Li2HgSnS2Se2 (Fmm2) by DFT-r2SCAN (remark: doubtful) → directionally averaged hole effective mass (harmonic mean) 0.509 m_e
rhombohedral SnGe3S2Te2 (R-3m) by WC (remark: doubtful: it includes the strain energy of another functional's geometry) → E_f -0.30 eV per atom
tetragonal Cs3NiO2 (P4_2/mnm) by SevenNet-0 (machine-learned potential) → VRH shear modulus G 9.71 GPa, isotropic Young's modulus in the Voigt–Reuss–Hill (VRH) scheme 24.62 GPa, elastic constant C11 43.30 GPa, elastic constant C12 14.36 GPa, elastic constant C13 11.44 GPa, elastic constant C33 16.68 GPa
cubic Ba6SnO8 (Fm-3m), +3% biaxial strain in the (001) plane by DFT-PBEsol → average in-plane stress (tensile positive) 3.895 GPa